Simulation summary

tetragonal Ti4CrGe3 (space group I4/mcm) | r2SCAN | atomic volume: 15.4 A^3/atom
B2 YAl | r2SCAN | theoretical band gap: 0.00 eV
FeB-type LaSi (space group Pnma) | r2SCAN | G: 41 GPa | Young's modulus: 103 GPa
La4Pd3Pb4 (space group R3) | r2SCAN | ρ: 9.09 g cm⁻³ | formation energy with respect to competing phases: 206 meV per atom | energy of cohesion: 4.21 eV per atom | DOS at the Fermi level: 0.61 per eV per atom
trigonal InSiSe3 (space group P-31m) | HSE06 | theoretical minimum direct band gap: 2.10 eV | bandgap calculated with spin–orbit coupling (SOC): 1.72 eV
rhombohedral Sr3Co2O6 (space group R-3c), (11-23) facet | r2SCAN | surface energy per unit area: 0.95 J/m^2
Hf2ZrN4 (space group Cmcm) | the RPA on formation and cohesion (on r2SCAN's orbitals) | cohesive energy in the random-phase approximation: 7.11 eV per atom
monoclinic CoAs2 (space group P2_1/c) | HSE06 | theoretical band gap: 0.28 eV [measured: band gap = 0.35 eV (thermal gap, approximate)]
orthorhombic Nb4GaC2 (space group Cmcm) | r2SCAN | G: 108 GPa | Young's modulus: 279 GPa
monoclinic CaMoB3 (space group P2_1/m) | r2SCAN | atomic volume: 11.5 A^3/atom
LuPt (space group Pnma) | r2SCAN | enthalpy of formation: -1.38 eV per atom [measured: formation enthalpy = -236.8 kJ/mol, or -1.227 eV/atom (298 K, high temperature calorimetry)]
Zr2Zn2Al (space group Cmmm) | the RPA on the bulk modulus (on r2SCAN's orbitals) | RPA bulk modulus: 109.8 GPa
Co2NbGa (space group Fm-3m), (331) surface | r2SCAN | surface energy per unit area: 2.64 J/m^2
Hf3Si2 (space group P4/mbm) | r2SCAN | enthalpy of formation: -0.84 eV per atom
tetragonal Cs3Ca2Cl7 (space group I4/mmm) | HSE06 | theoretical band gap: 6.51 eV
monoclinic ordered Mg0.8Zn0.2O (space group C2/m) | G0W0 with the Bethe-Salpeter equation (from r2SCAN) (remark: estimated for the indirect exciton, with the direct one at 6.38 eV) | theoretical optical bandgap at the G0W0/BSE level: 5.84 eV
cubic CoZrF6, (100) facet | r2SCAN (remark: may be polar) | surface energy per unit area: 1.14 J/m^2
CaAs2P (space group P-1), (1-10) surface | r2SCAN+rVV10 | work function Φ: 4.84 eV
cubic CaCu3Sn4O12 (space group Im-3) | r2SCAN+U+rVV10 | largest atomic magnetic moment: 0.70 Bohr magnetons | spontaneous magnetization: 0.16 T | ferromagnetic stabilization energy relative to the lowest competing magnetic order: 1 meV per magnetic atom
tetragonal Sr3AlO4F (space group I4/mcm) | derived from diffusion Monte Carlo on cohesion (with LDA's fixed nodes) and from the RPA on formation and cohesion (on r2SCAN's orbitals) | RPA underbinding in the cohesive energy: 0.21 eV per atom
monoclinic LiVTe2 (space group C2/m) | r2SCAN+rVV10 | atomic volume: 23.0 A^3/atom
hexagonal Ca4Mg3H14 (space group P-62m) | HSE06 | theoretical minimum direct band gap: 4.29 eV
cubic K3AlF6 | r2SCAN | theoretical band gap: 7.42 eV
Sr3RuO6 (space group P21/c), (10-1) surface | r2SCAN | surface energy per unit area: 0.91 J/m^2